Calculated properties

Task: estimate the HSE06 result for monoclinic V$_{4}$Ni (space group C2/m) (on the lattice of V4Rh).
Answer: density of states within about 0.2 eV of the Fermi level 0.799 states/eV per atom

Task: estimate the HSE06 result for tetragonal HfNbCN (space group I4$_{1}$md).
Answer: density of states within about 0.2 eV of the Fermi level 0.234 states/eV per atom

Q: What does optB88-vdW give for rhombohedral AuIn$_{2}$Sn$_{2}$Sb (space group R$\bar{3}$m)?
A: The density of states within about 0.2 eV of the Fermi level is 0.395 states/eV per atom.

Task: estimate the HSE12s+SOC result for cubic CaYPt$_{2}$ (space group Fm$\bar{3}$m).
Answer: density of states within about 0.2 eV of the Fermi level 0.388 states/eV per atom and mean Fermi velocity 8.523 10⁵ m/s

Task: estimate the r2SCAN result for La2Pd2PBiO2 (space group P4mm).
Answer: density of states within about 0.2 eV of the Fermi level 0.473 states/eV per atom

Q: What does MS-B86bl give for orthorhombic TiAg (space group Pmma)?
A: The density of states within about 0.2 eV of the Fermi level is 0.780 states/eV per atom, the mean Fermi velocity is 3.681 10⁵ m/s, the spin polarisation near the Fermi level is 0.23 % and the largest spin moment on one atom is 1.009 μB.

Q: What does HISS+SOC give for trigonal MgIr$_{2}$Sn$_{2}$ (space group P$\bar{3}$m1) (+0.75% biaxial strain in the (11-20) plane)?
A: The density of states within about 0.2 eV of the Fermi level is 0.322 states/eV per atom, the energy relative to the unstrained cell is 1.906 meV/atom and the mean in-plane stress, positive in tension is 2.136 GPa.

Q: What does HSE06 give for tetragonal Cs$_{2}$ZnF$_{5}$ (space group P4/mmm) (+2% biaxial strain in the (001) plane) (remark: doubtful: the average over energy may be far from the value at the Fermi level itself, and can even change the other way)?
A: The density of states within about 0.2 eV of the Fermi level is 0.727 states/eV per atom.